DFT results

With DFT (PBEsol), we obtain for the (001) surface of SiGe in C2/m (6.7 Å film, hydrogen-capped) a VBM depth below vacuum of 5.0 eV.
Calculations on rhombohedral Mo4Se7S in R3m with r2SCAN+D3(BJ) yield a volume per atom of 20 Å³ per atom.
With DFT (LDA), we obtain for the neutral point defect B_i in hexagonal MoN in P63/mmc (32-atom cell) a near-Fermi-level density of states (DOS, window half-width ≈ 0.4 eV) of 0.357 states/eV per atom.
With DFT (PBE), we obtain for the neutral point defect Pt_Cu in L11 PtCu in R-3m (32-atom cell, Pt-rich) a formation energy of 0.0 eV.
Calculations on a two-dimensional crystal of SnSSe with DFT (PBEsol) (remark: doubtful) yield a VBM depth below vacuum of 6.1 eV.
Calculations on tetragonal RuSn2 in I4/mcm with PET-OMat-S (machine-learned potential) yield a ΔE_f of -0.1 eV per atom.
With PBE+D3(BJ), we obtain for a two-dimensional crystal of 6R-PbI2 (1 layer) an electron affinity χ of 3.7 eV.
With HSE06@PBE, we obtain for the neutral point defect Vac_O (site 2 of 4) in monoclinic Ge3SiO8 in P2 (24-atom cell) a computed widest DOS gap near the Fermi level E_F of 2.434 eV and a computed HOMO-LUMO energy gap ΔE_HL of 2.434 eV.
Calculations on the neutral point defect Vac_Sn in monoclinic SnSi3Ge4 in Cm (32-atom cell) with DFT (PBE) yield a mean radial displacement of the defect's first coordination shell (positive outward) of -0.318 Å and a maximum host-atom displacement of 0.461 Å.
With DFT (r2SCAN), we obtain for Pb substituting for Sb in K2Sb2Al2O7 in P-3m1 (1 in 4) a total magnetic moment per cell of 1 μ_B and a largest atomic spin magnetic moment of 0.166 μ_B.
With AM05, we obtain for the orthorhombic Pd2Pt4Ge3 (010) surface in Amm2 (17.4 Å film) a work function φ of 4.8 eV.
Calculations on the rhombohedral RbKCl2 (11-20) surface in R-3m (11.3 Å film) with rSCAN yield an electron affinity χ of 1.0 eV.
Calculations on the neutral point defect Vac_B (site 1 of 3) in monoclinic AlB3N2P2 in Cm (32-atom cell) with HSE06@PBE (remark: doubtful) yield a computed widest DOS gap near the Fermi level E_F of 0.941 eV.
With DFT (PBE), we obtain for the point defect Bi_Sn in trigonal SnSi2Ge3 in P3m1 (1 in 4) a substitution energy of 0.8 eV.
Calculations on O substituting for C in TiMo3C2N2 in P-3m1 (12.5% O) with DFT (r2SCAN) yield a lattice constant a of 2.893 Å, a c lattice constant of 11.26 Å, a mean dopant-site bond length (CN = 6) of 2.198 Å and a relative variation of the volume per atom of -0.181 %.
Calculations on the (11-20) surface of ferroelectric LiNbO3 in R3c (10.3 Å film) with DFT (PBEsol) yield an electron affinity χ of 3.9 eV. Measurements on LiNbO3 (R3c) find an electron affinity of 1.5 eV.